Within r2SCAN, the (121) facet of calcium tantalum oxide Ca3Ta2O8 (I41/a) is found to have a surface energy per unit area of 0.8 J/m².
Within r²SCAN+U, the copper vanadium oxide CuV2O6 (P-1) is found to have a calculated energy band gap of 1.4 eV.